Simulation summary

Q: What does DFT (r2SCAN) give for Zr₂Zn₁₆Ga in R3m?
A: The mean Bader charge (Zr) is 1.44 e, the mean Bader charge (Zn) is -0.16 e and the mean Bader charge (Ga) is -0.29 e.

Q: What does r²SCAN+rVV10 give for C7H9BO3 in P21/c?
A: The mean Bader basin volume (C) is 10.3 Å³, the mean Bader basin volume (H) is 5.0 Å³, the mean Bader basin volume (B) is 2.1 Å³ and the mean Bader basin volume (O) is 16.3 Å³.

Q: What does DFT (r2SCAN) give for La₂IrGa₁₂ in P4/nbm?
A: The states at the Fermi level per eV per atom of its element (La 5d) is 0.24, the states at the Fermi level per eV per atom of its element (La 4f) is 0.087, the states at the Fermi level per eV per atom of its element (Ir 5d) is 0.20, the states at the Fermi level per eV per atom of its element (Ga 4s) is 0.028 and the states at the Fermi level per eV per atom of its element (Ga 4p) is 0.15.

Task: estimate the r²SCAN+rVV10 result for NaLaSn2Se4 in P2/m.
Answer: electrons per atom (filled shells, La 5d) 1.8, electrons per atom (filled shells, La 4f) 0.2, band centre from the valence band top (filled shells, La 4f) -1.96 eV, electrons per atom (filled shells, Sn 5s) 1.9, band centre from the valence band top (filled shells, Sn 5s) -5.69 eV and electrons per atom (filled shells, Sn 5p) 1.6

Q: What does r²SCAN+rVV10 give for ordered YSb₀.₅As₀.₅ in P6₃/mmc?
A: The states at Fermi level with spin-orbit coupling is 0.15 per eV per atom.

Task: estimate the r²SCAN+rVV10 result for InTeSe₃ in P2₁/m.
Answer: interband ε2 (3 eV) 12 and interband ε2 (5 eV) 5.5

Q: What does DFT (r2SCAN) give for Tl₄Sc₃US₈ in R3̄m?
A: The formation energy is -1.52 eV/atom.

Q: What does DFT (r2SCAN) give for Ca₂ZnIn₃ in Pmm2?
A: The field gradient Vzz (Zn) is 7.06 ×10²¹ V/m², the field gradient's asymmetry (Zn) is 0.08, the quadrupole coupling size (Zn) is 20.8 MHz and the highest NQR line (Zn) is 6.24 MHz.

Task: estimate the hybrid DFT (HSE06) result for Pb2AcInTe4 in I-4m2.
Answer: calculated band gap 0.13 eV

Task: estimate the DFT (r2SCAN) result for Ir₂SnSi₂ in I4/mmm.
Answer: colour CIELAB (L*) 77, colour CIELAB (a*) 2, colour CIELAB (b*) 6 and colour CIELAB (C*) 7

Q: What does DFT (r2SCAN) give for Pu2C3-type Yb₂C₃?
A: The field gradient Vzz (C) is -4.80 ×10²¹ V/m² and the field gradient's asymmetry (C) is 0.22.

Q: What does r²SCAN+rVV10 give for FrAmPo2 in R-3m?
A: The largest spin moment within a sphere is 6.34 μB.